DFT results

- single Rh atom on Se-deficient freestanding monolayer 1T-PtSe₂, with a closest pair of Se atoms removed from the top and bottom surfaces: RPBE on r2SCAN+rVV10 geometries (remark: the same calculation in r2SCAN+rVV10 missed its lab check) saddle-point energy for permeation relative to the free atom -2.52 eV, transition-state energy for passing through the sheet, relative to an adatom on the pristine sheet -0.03 eV
- single Ru atom on S-deficient freestanding monolayer 1T-PtS₂, with a closest pair of S atoms removed from the top and bottom surfaces: RPBE on r2SCAN+rVV10 geometries (remark: the same calculation in r2SCAN+rVV10 missed its lab check; the empty opening is metastable) saddle-point energy for permeation relative to the free atom -3.07 eV, transition-state energy for passing through the sheet, relative to an adatom on the pristine sheet -0.37 eV
- one W atom on a free-standing 1H-MoSe₂ monolayer with an Se tetravacancy, two adjacent sites vacant in both the top and bottom faces: RPBE on r2SCAN+rVV10 geometries (remark: the same calculation in r2SCAN+rVV10 missed its lab check) saddle-point energy for permeation relative to the free atom -4.98 eV, transition-state energy for passing through the sheet, relative to an adatom on the pristine sheet -4.00 eV
- single W atom on S-deficient freestanding monolayer 1T-PtS₂, with a closest pair of S atoms removed from the top and bottom surfaces: rev-vdW-DF2 on r2SCAN+rVV10 geometries (remark: the same calculation in r2SCAN+rVV10 missed its lab check; the empty opening is metastable) saddle-point energy for permeation relative to the free atom -6.50 eV
- one Rh atom on defect-free freestanding single-layer GaS: rev-vdW-DF2 on r2SCAN+rVV10 geometries (remark: the same calculation in r2SCAN+rVV10 missed its lab check; may not be converged) saddle-point energy for permeation relative to the free atom -2.59 eV
- one F atom on free-standing monolayer 1H-MoS2 with O in place of one S of the upper face: r2SCAN+rVV10 (remark: r2SCAN+rVV10 missed the one such barrier measured) saddle-point energy for passage through the sheet relative to the isolated atom 1.74 eV, energy relative to ½ F2 (at the transition state for passing through) 2.58 eV
- Pt (single atom) / free-standing pristine 1L 1T-ZrS₂: HSE06+rVV10 on r2SCAN+rVV10 geometries (remark: the same calculation in r2SCAN+rVV10 missed its lab check; may not be converged) saddle-point energy for permeation relative to the free atom -2.44 eV
- W/1H-MoTe₂ free-standing monolayer with one Te2 double vacancy, both Te atoms of a column removed (one W atom): rev-vdW-DF2 on r2SCAN+rVV10 geometries (remark: the same calculation in r2SCAN+rVV10 missed its lab check; the top is a crossing of two electronic states) saddle-point energy for permeation relative to the free atom -5.73 eV, transition-state energy for passing through the sheet, relative to an adatom on the pristine sheet -3.97 eV